Computed values

zinc- and titanium-codoped wurtzite AlN, with 8.33% and 8.33% of cation sites occupied, respectively (biaxially strained (-2%) (0001) film, single Al40Zn4Ti4N48 SQS, coherent polarization reversal through the layered hexagonal phase) was studied in LDA (remark: the same calculation in r2SCAN+rVV10 missed its lab check; real films switch at far lower fields), where its ideal coercive field from the steepest point of the switching energy profile, forward equals 38.8 MV/cm and its intrinsic coercive field from the maximum slope of the switching path, backward equals 38.6 MV/cm.
Within r2SCAN+rVV10, polar orthorhombic (Pca21) Hf0.5Zr0.5O2 with Ba on 3.12% of the cation sites and Ta on 6.25% of the cation sites (stress-free, one quasi-random Zr15Hf14Ta2BaO64 cell, uniform polarization reversal with the polar and spacer layers swapping roles) (remark: this method missed its lab check; real films switch at far lower fields) is found to have an ideal coercive field from the steepest point of the switching energy profile, forward of 12.5 MV/cm and an intrinsic coercive field from the maximum slope of the switching path, backward of 12.2 MV/cm.
HfO2 (polar orthorhombic Pca2₁) doped with Be on 3.12% of the cation sublattice and charge-balanced by vacancies on 1.56% of O sites ((001)-oriented film at -2% epitaxial strain, biaxial, one Hf31BeO63 special quasirandom structure, uniform switching through the t-phase) was studied in GGA-PBEsol (remark: the same calculation in r2SCAN+rVV10 missed its lab check; the tetragonal structure is distorted; real films switch at far lower fields), where its ideal coercive field from the steepest point of the switching energy profile, forward equals 14.6 MV/cm and its intrinsic coercive field from the maximum slope of the switching path, backward equals 12.9 MV/cm.
wurtzite AlN with Zn on 8.33% of the cation sites and Hf on 8.33% of the cation sites ((0001) film at +3% biaxial strain, one quasi-random Al40Zn4Hf4N48 cell, uniform polarization reversal through the layered hexagonal structure) was studied in r2SCAN+rVV10 (remark: this method missed its lab check; real films switch at far lower fields), where its ideal coercive field from the steepest point of the switching energy profile, forward equals 18.4 MV/cm and its intrinsic coercive field from the maximum slope of the switching path, backward equals 18.8 MV/cm.
Within r²SCAN, Hf0.5Zr0.5O2:(La,F) in the polar Pca2₁ phase, 3.12% cation-site La and 1.56% anion-site F (zero stress, one Zr16Hf15LaO63F SQS supercell, coherent switching, oxygen moving across the cation planes, Pbcm pathway) (remark: the same calculation in r2SCAN+rVV10 missed its lab check; real films switch at far lower fields) is found to have an ideal coercive field from the steepest point of the switching energy profile, forward of 16.0 MV/cm and an intrinsic coercive field from the maximum slope of the switching path, backward of 16.0 MV/cm.
HfO2 (polar orthorhombic Pca2₁) doped with Sc on 12.5% of the cation sublattice and charge-balanced by vacancies on 3.12% of O sites ((111) thin film, in-plane biaxial strain -2%, one Hf28Sc4O62 quasirandom supercell, homogeneous ferroelectric switching along the polar/spacer layer-exchange path) was studied in LDA (remark: the same calculation in r2SCAN+rVV10 missed its lab check; real films switch at far lower fields), where its ideal coercive field from the steepest point of the switching energy profile, forward equals 10.0 MV/cm and its intrinsic coercive field from the maximum slope of the switching path, backward equals 6.7 MV/cm.
Within GGA-PBEsol, Y/Nb co-substituted Pca2₁ ZrO2 (Y on 6.25% of cation sites, Nb on 6.25% of cation sites) ((001) epitaxial film, biaxial strain of +2%, alloy modelled by one Zr28Y2Nb2O64 SQS, spatially uniform switching by oxygen transit through the metal planes, via Pbcm) (remark: the same calculation in r2SCAN+rVV10 missed its lab check; real films switch at far lower fields) is found to have an ideal coercive field from the steepest point of the switching energy profile, forward of 14.1 MV/cm and an intrinsic coercive field from the maximum slope of the switching path, backward of 14.1 MV/cm.
Hf0.5Zr0.5O2:Se in the polar Pca21 orthorhombic phase, 3.12% anion-site substitution (zero stress, one Hf16Zr16O62Se2 SQS supercell, coherent switching, oxygen moving across the cation planes, Pbcm pathway) was studied in r2SCAN+rVV10 (remark: this method missed its lab check; real films switch at far lower fields), where its ideal coercive field from the steepest point of the switching energy profile, forward equals 11.7 MV/cm and its intrinsic coercive field from the maximum slope of the switching path, backward equals 11.8 MV/cm.